DFT results

Within DFT (r2SCAN), the (010) facet of BaAg$_2$SiTe$_4$ (space group I222) is found to have a specific surface energy of 0.21 J/m2.

Within r²SCAN+rVV10, the (100) facet of Nb$_{14}$S$_5$ (space group Pnma) is found to have an electron work function of 4.33 eV.

ordered Cs$_{0.5}$Na$_{0.5}$Au (space group Pnma) was studied in DFT (r2SCAN), where its K$_0$ equals 21 GPa.

The neutral Zn vacancy in PdZn$_3$ (space group I4/mmm) (Zn-rich) was studied in DFT (r2SCAN), where its ΔE$_f$ equals 0.95 eV.

Ba$_3$OSe$_2$ (space group C2/c) was studied in r²SCAN+rVV10, where its formation energy equals -2.47 eV per atom.

Within r²SCAN+U, Zn$_4$Ni$_5$Te$_3$O$_{18}$ (space group C2/c) (remark: the magnetic order is undecided) is found to have a net magnetization of 0.00 μB/atom.

SrNi$_2$(AsO$_4$)$_2$ (space group R$\bar{3}$) was studied in r²SCAN+U+rVV10, where its maximum atomic magnetic moment μ$_{max}$ equals 1.70 μ_B, its magnetization equals 0.00 T and its E(lowest non-FM order) − E(FM) equals -4 meV per magnetic atom.

The (111) surface of Mg6Cu16Si7 (space group Fm-3m) was studied in DFT (r2SCAN), where its specific surface energy equals 1.20 J/m2.

Sr4Ca3Co4Sn(PO4)8 (space group P1) was studied in r²SCAN+U, where its formation energy equals -2.72 eV per atom.

CdI2-type nickel dioxide (no spin) was studied in r²SCAN+U, where its formation energy equals -0.69 eV per atom.

Na$_3$GdI$_6$ (space group P2$_1$/c) was studied in r²SCAN+rVV10, where its shear modulus G equals 8 GPa and its Young's modulus equals 21 GPa.

Within band alignment (HSE06, as a correction to r²SCAN+rVV10), the (001) facet of SbAsSe$_3$ (space group Pnma) is found to have an energy difference E$_C$ − E(H⁺/H₂) at pH 7 (HSE06, vacuum scale) of -0.35 eV, a HSE06 driving force for water oxidation at pH 7 of -0.02 eV and a minimum HSE06 band-edge margin of the lowest-energy surface for straddling the water redox potentials at neutral pH of -0.35 eV.